First-principles data

one N2 molecule on free-standing monolayer 1H-MoS2 with two S vacancies, one in each face and as close as they can be; r²SCAN+rVV10 (remark: the gas bonds to the opening on its way, and may stay there; the molecule can also react with the sheet); zero-point correction to the energy relative to the free gas (at the transition state for passing through) 0.043 eV
ZnGaInO$_{4}$ [P2/m, no. 10], Mg$_{\mathrm{Zn}}$–Zn$_{\mathrm{Ga}}$ complex, with its cations ordered, net spin 1 μB at charge 0 and 0 μB at charge -1; DD-r²SCAN (remark: such values missed their lab check); vertical emission energy if radiative (electron capture at charge 0) 1.58 eV; vertical photoionization energy (electron release from charge -1) 3.73 eV; vertical emission energy if radiative (hole capture at charge -1) 0.35 eV; vertical photoionization energy (hole release from charge 0) 2.50 eV
4H-SiC(0001), with one H on each top Si atom, one impact of a neutral 25 eV Ar atom, incident along the normal, aimed at a point 0.1 Å from the highest Si atom, on a line that passes 0.10 Å from H 1.5 Å above the top and 0.10 Å from Si at the top, slab at 0 K, at the moment of the greatest force on the projectile; r2SCAN (remark: not checked against measurements; one trajectory, not a mean); potential energy (relative to the slab at rest and the projectile far away) 8.08 eV
wurtzite AlN [P63mc], C on N's site next to Mg on Al's site, charge -1, spin 1/2, about C3v symmetry, nucleus: Al with 4 N at 1.88 to 1.90 Å, 4.25 Å from the atom with the most spin, mean of 6 alike; HSE06 (remark: the isotropic part lacks core polarization); isotropic ²⁷Al hyperfine coupling a 0.76 MHz; axial ²⁷Al hyperfine coupling b (A∥ = a + 2b) 0.42 MHz
am-In$_{2}$O$_{3}$, O atom (bonded to 4 In; 3.87 Å from the defect) at interstitial H (charge -1; as a hydroxyl; nearest metals In at 2.5 Å, In at 2.6 Å, In at 2.7 Å, In at 2.8 Å and In at 2.9 Å); HSE06 on r²SCAN geometries (remark: such values missed their lab check; a learned potential made the glass; it may ionize in a larger cell; metals trap two of the electrons, and in HSE06 such forms are almost never as stable as charge +1; includes a lasting rearrangement of the glass); quadrupole coupling C_Q of ¹⁷O 2.03 MHz
hydroxylated monoclinic HfO2(001), with 7.6 bridging OH per nm², after adding 7.6 HF per nm², one impact of a neutral 50 eV Ar atom, incident along the normal, aimed at a point 0.1 Å from the highest Hf atom, on a line that passes 0.70 Å from F at the top and 1.99 Å from H at the top, slab at 0 K, at the moment of the greatest force on the projectile; r2SCAN (remark: not checked against measurements; one trajectory, not a mean); potential energy (relative to the slab at rest and the projectile far away) 13.93 eV
non-crystalline In–Ga–Zn oxide with [In]:[Ga]:[Zn] = 1:4:1, Ga atom (bonded to 5 O; 3.84 Å from the defect) at an O vacancy holding one H (charge +1; as H on metal; the missing O was bonded to 1 In, 2 Ga and 1 Zn; nearest metals Ga at 1.8 Å, In at 2.3 Å, Ga at 2.8 Å, Zn at 2.9 Å and Zn at 3.2 Å); r2SCAN (remark: such values missed their lab check; a learned potential made the glass); quadrupole coupling C_Q of ⁷¹Ga -21.3 MHz; field-gradient asymmetry η 0.72
gas-phase proton-transfer reaction SiH$_{2}$Cl$_{2}$ + CH$_{3}$C(O)OH → SiHCl$_{2}$OC(CH$_{3}$)(O) + H$_{2}$; PW6B95-D3(BJ)//ωB97X-D3(BJ) (remark: the same calculation in ωB97M-V missed its lab check on activation energies); activation enthalpy at 298 K (from separated reactants, singlet path) 71.3 kJ/mol
the reaction HCl* → Cl* + H* on Si-terminated Mo3Si(110) precovered with 11.8 N per nm², 1.35 nm² cell; rev-vdW-DF2 (remark: not checked against measurements; the surface itself rearranges; the layer rearranges into a lower form than its reference; an adsorbed state may be short-lived; the layer rearranges into a higher form than its reference, and a lower one may exist; the layer has a lower arrangement that the search missed; may include a further rebuilding of the surface); reaction energy (each species adsorbed separately) -3.00 eV
non-crystalline In–Ga–Zn oxide with [In]:[Ga]:[Zn] = 3:2:1, O atom (neighbours Ga at 1.83 Å (which has 4 O), In at 2.07 Å (5 O), In at 2.17 Å (6 O)), defect-free, quenched sample 1, 1 eV broadening, energy scale calibrated to ZnO's measured peak; r²SCAN with half a core hole (remark: such values missed their lab check; a learned potential made the glass); onset of the O K-edge absorption (where the cross-section reaches 0.25 Mb) 531.78 eV; centroid of the O K-edge absorption (over 528 to 548 eV) 538.71 eV; peak energy of the O K-edge absorption (1st of 3 peaks) 534.8 eV; peak energy of the O K-edge absorption (2nd of 3 peaks) 537.6 eV; peak energy of the O K-edge absorption (3rd of 3 peaks) 541.9 eV
amorphous indium-gallium oxide (3:1 In:Ga), In atom (bonded to 6 O at 2.12 to 2.26 Å), defect-free, quenched sample 8; LAK on r²SCAN geometries (remark: such values missed their lab check, which had only other elements; a learned potential made the glass); quadrupole coupling C_Q of ¹¹⁵In 155 MHz
Si(100)-(2×1):H with one H bonded to each Si of every dimer, gain peak (mostly the antisymmetric N-C stretch of CH2 bonded to C and N; the lower in wavenumber of 2 such) in the infrared difference spectrum (after less before, reacting groups only, field normal to the surface, 20 cm-1 line width) of the step Si-H* + Hf(NEt2)4 → Si-Hf(NEt2)3* + HNEt2, 1.2 nm² cell; r²SCAN+rVV10 (remark: the product may have lower forms); harmonic wavenumber 1168 cm-1
vapor-phase conversion of Rh(CH$_{2}$CHCH$_{2}$)(CO)$_{2}$ into RhH(CH$_{2}$CHCH$_{2}$)(SiH$_{3}$)(CO)$_{2}$ via SiH$_{4}$ oxidative addition; CCSD(T)//ωB97X-D3(BJ) (remark: the same calculation in ωB97M-V missed its lab check on transition metals' reaction enthalpies); reaction enthalpy at 298 K -17.3 kJ/mol
layer of atomic O on the Si-terminated hexagonal MoSi2(10-11) surface, 5.6 O atoms/nm²; r²SCAN+rVV10 on rescaled rev-vdW-DF2 geometries (remark: the same calculation in rev-vdW-DF2 missed its lab check on pure metals); mean adsorption energy per O atom (O taken from gaseous H2O minus H2, negative if exothermic) -1.31 eV
gaseous GeH3Br, name: bromogermane; binary-encounter-Bethe (BEB) theory on G0W0 levels//ωB97X-D3(BJ) (remark: not checked against measurements); electron-impact ionization rate coefficient (Maxwellian electrons, kT = 2 eV) 2.6e-16 m³/s; electron-impact ionization rate coefficient (Maxwellian electrons, kT = 3 eV) 2.2e-15 m³/s; electron-impact ionization rate coefficient (Maxwellian electrons, kT = 5 eV) 1.5e-14 m³/s; electron-impact ionization rate coefficient (Maxwellian electrons, kT = 10 eV) 7.3e-14 m³/s
reaction IrCp(CO)2* → IrCp(CO)* + CO* on Ir(111) precovered with 3.7 NH per nm², 1.61 nm² cell; RPBE//rev-vdW-DF2 (remark: the layer has a lower arrangement that the search missed; the search may have missed a lower arrangement of the layer); energy of the transition state relative to the gas-phase reactant -0.16 eV
the gas-phase ligand exchange TiF4 + SiCl(CH3)3 → TiClF3 + SiF(CH3)3; ωB97X-D3(BJ); Ti-F distance (reacting bond in the first reactant) 1.74 Å; Ti-F Mayer bond order (reacting bond in the first reactant) 0.98; Hirshfeld charge on the Ti in the first reactant 0.84 e; Si-Cl distance (reacting bond in the second reactant) 2.08 Å; Si-Cl Mayer bond order (reacting bond in the second reactant) 1.09; Hirshfeld charge on the Si in the second reactant 0.39 e
bare InP(111)A(2×2) slab, reaction AsH3(g) → AsH2* + H* (dissociative adsorption; AsH2 goes to the In atom and H to the P atom) at two bonded surface atoms (bare In and bare P), 1.80 nm² cell; rev-vdW-DF2//r²SCAN+rVV10 (remark: not checked against measurements); adsorption energy before reaction (negative if bound) -0.30 eV; reaction energy (from the separated reactants to the product) -0.70 eV
amorphous indium-zinc oxide (1:2 In:Zn), Zn atom (bonded to 4 O; 2.64 Å from the defect) at interstitial H (charge +1; as a hydroxyl; nearest metals Zn at 2.4 Å, Zn at 2.5 Å, Zn at 2.5 Å, In at 2.6 Å and Zn at 2.6 Å); HSE06 on r²SCAN geometries (remark: such values missed their lab check; a learned potential made the glass); quadrupole coupling C_Q of ⁶⁷Zn 24.7 MHz
gaseous PMe2(tBu), name: (tert-butyl)dimethylphosphine; binary-encounter-Bethe (BEB) theory on G0W0 levels//ωB97X-D3(BJ) (remark: not checked against measurements); total electron-impact ionization cross section at 70 eV 22.5 Å²; total electron-impact ionization cross section at 100 eV 21.5 Å²; total electron-impact ionization cross section at 200 eV 16.6 Å²; total electron-impact ionization cross section at 500 eV 9.54 Å²; total electron-impact ionization cross section at 1000 eV 5.73 Å²
V_O–S complex near the a-La$_{2}$O$_{3}$/a-SiO$_{2}$ interface, 1.8 Å into the amorphous La2O3 from interface 1; HISS (remark: one site in one model; the defect moves or rebonds away from this site; includes a wider rearrangement of the stack; an unsure charge correction; its depth differs with its charge; the same calculation in HSE06 missed its lab check); transition level above valence band of amorphous La2O3 (+2/0) 2.89 eV
electron-impact ion-pair formation from gas-phase Nb(C(CH3)3)Cl$_{4}$, e⁻ + Nb(C(CH3)3)Cl$_{4}$ → NbCl$_{4}$⁻ + (CH3)3C⁺ + e⁻; ωB97M-V//ωB97X-D3(BJ) (remark: not checked against measurements); thermochemical threshold energy at 0 K 5.04 eV
Si$_{2}$H$_{6}$(ads) → SiH$_{3}$SiH$_{2}$(ads) + H(ads) over Si-precovered (14.4 per nm²) Ru/Si-terminated RuSi(110) of the CsCl type, 0.97 nm² cell; harmonic transition-state theory on rev-vdW-DF2 (remark: this method missed its lab check on clean surfaces' barriers; the surface itself rearranges); log10 of the backward rate constant in s⁻¹ (300 °C, per site at unit coverages) 3.3
interstitial Rh in amorphous SnO$_{2}$, Fermi level at mid-gap; r2SCAN (remark: not checked against measurements; a learned potential made the glass; charge or spin leaves the guest in some cells); most stable charge state 3 e